{"formula": "monoclinic In₃BAs₃Sb", "sg": "Pm, #6", "xc": "SOGGA", "Debye temperature Θ_D from the average sound velocity [K]": 222.4}
{"formula": "orthorhombic In₂AlBSb₄", "sg": "Amm2, #38", "xc": "PET-OMat-S (machine-learned potential)", "Debye temperature Θ_D from the average sound velocity [K]": 227.6}
{"formula": "trigonal Sn₂CGe", "sg": "P3m1, #156", "xc": "GGA-PBEsol", "Debye temperature Θ_D from the average sound velocity [K]": 278.6}
{"formula": "monoclinic Co₂NiAl₃", "sg": "C2/m, #12", "xc": "BEEF-vdW", "Debye temperature Θ_D from the average sound velocity [K]": 552.6}
{"formula": "tetragonal Cs₂CaI₄", "sg": "I4/mmm, #139", "xc": "GGA-PBEsol", "Debye temperature Θ_D from the average sound velocity [K]": 103.8}
{"formula": "BaPt3O6", "sg": "Cmmm", "xc": "r²SCAN", "Debye temperature Θ_D from the average sound velocity [K]": 323.3}
{"formula": "orthorhombic ScAl₂GaN₄", "sg": "Pmm2, #25", "xc": "GGA-PBEsol", "Debye temperature Θ_D from the average sound velocity [K]": 650.1}
{"formula": "Cu2HgIn2Se5", "sg": "Cm", "xc": "PET-OMAD-S (machine-learned potential)", "Debye temperature Θ_D from the average sound velocity [K]": 194.6}